DFT results

amorphous HfO2 with 6.7 OH per nm², surface O atom (bonded to 3 Hf; 3.7 Å below the adsorbate-free surface's top heavy atom) beside intact adsorbed HCHO, coverage 0.84 per nm²
functional: r²SCAN ΔSCF on r²SCAN+rVV10 geometries
remark: its lab check passed, but had no case like this; one small patch, and a learned potential made the glass; at best metastable, as a reacted form is lower; a bond of the surface opens
binding energy Eb of the oxygen 1s level with respect to the vacuum level of the surface without adsorbates (calibrated to one measured line): 534.40 eV
O 1s binding energy shift relative to the substrate peak: 0.05 eV
initial-state O 1s chemical shift referenced to the substrate signal: 0.03 eV
O 1s XPS shift due to final-state effects, measured from the substrate's own peak: 0.02 eV

α-quartz SiO2(10-10) with 7.6 vicinal silanols per nm², surface O atom (bonded to Si, and to Si of the adsorbate; accepting an H bond from O; 0.2 Å below the adsorbate-free surface's top heavy atom) beside the adsorbed product of the step O-H* + SiH3(NiPr2) → O-SiH3* + HNiPr2, coverage 0.76 per nm²
functional: HSE06 ΔSCF on r²SCAN+rVV10 geometries
remark: its lab check passed, but had no case like this; the product may have lower forms
binding energy Eb of the oxygen 1s level with respect to the vacuum level of the surface without adsorbates (calibrated to one measured line): 538.25 eV
O 1s binding energy shift relative to the substrate peak: 0.16 eV